formula; symmetry; system; method; result
Rb2LiIrI6; P-3m1; at 4 GPa; RS-DDH; computed band gap 2.62 eV
YZr3N4 (yttrium zirconium nitride); Pm-3m; -; OFR2; formation energy -1.96 eV per atom